DFT results

Rb2CrSe2 in Ibam; r²SCAN+rVV10; energy of formation -1.07 eV/atom
CaCu5Al2 in Immm, No. 71; r²SCAN; interband ε2 (3 eV) 5.9; interband ε2 (5 eV) 5.2
Sr2CuPdO5 in Cmc21, No. 36; r²SCAN; energy of formation -1.71 eV/atom
Sr2MnZn2As2O2 in I4/mmm; r²SCAN; largest spin moment within a sphere 3.92 μB
La4P2SeCl in P2/m, No. 10; r²SCAN+rVV10; electrons per atom (filled shells, La 5d) 2.1; band centre from the Fermi level (filled shells, La 5d) -2.91 eV; electrons per atom (filled shells, La 4f) 0.2; band centre from the Fermi level (filled shells, La 4f) -2.32 eV; electrons per atom (filled shells, P 3p) 3.7; band centre from the Fermi level (filled shells, P 3p) -2.83 eV
SrCuScTeSe2 in Cmcm, No. 63; r²SCAN+rVV10; band centre from the valence band top (filled shells, Te 5p) -3.13 eV; electrons per atom (filled shells, Se 4p) 5.0; band centre from the valence band top (filled shells, Se 4p) -3.25 eV
antiperovskite Mn3InN in Pm-3m, No. 221; r²SCAN; mean Bader basin volume (Mn) 12.1 Å³; mean Bader basin volume (In) 22.0 Å³; mean Bader basin volume (N) 10.6 Å³
CrV(PO4)2F2 in P-1, No. 2; r²SCAN+U; elastic constant (C11) 164 GPa; elastic constant (C12) 10.4 GPa; elastic constant (C13) 32.2 GPa; elastic constant (C22) 156 GPa; elastic constant (C23) 35.9 GPa; elastic constant (C33) 152 GPa
Y3Pd4Al7 in C2/m; r²SCAN; elastic constant (C44) 67.9 GPa; elastic constant (C55) 33.8 GPa; elastic constant (C66) 41.7 GPa; elastic constant (C15) -2.7 GPa; elastic constant (C25) -8.2 GPa; elastic constant (C35) 6.2 GPa
Ti2Co2Zn in P4/mbm, No. 127; r²SCAN; interband ε2 (3 eV) 22; interband ε2 (5 eV) 8.1
Ca3CeTh2P6 in C2/m, No. 12; r²SCAN+rVV10; energy of formation -1.59 eV/atom
CaPdIrO6 in P-31c, No. 163; HSE; calculated least direct gap 2.02 eV
CaSnSe2 in P4/nmm, No. 129; r²SCAN+rVV10; shear modulus 30.5 GPa; Young's modulus 76.4 GPa; Poisson ratio 0.25; density 4.96 g/cm³; hydrostatic bulk modulus 51.2 GPa; universal anisotropy index 1.5
Ba2MgSnS5 in Cmc21; r²SCAN+rVV10; bulk over shear modulus 2.02; longitudinal sound speed 4.11 km/s; transverse sound speed 2.24 km/s; mean sound speed 2.50 km/s; Debye temperature 252 K; minimum lattice thermal conductivity 0.55 W/(m K)
Y5SbSe4 in Immm, No. 71; r²SCAN+rVV10; permittivity at 633 nm (ε1) -1.5; permittivity at 633 nm (ε2) 2.3
Ta4Fe3 in P6/mmm; r²SCAN; wavelength (dip in reflectance) 540 nm; reflectance (dip in reflectance) 58 %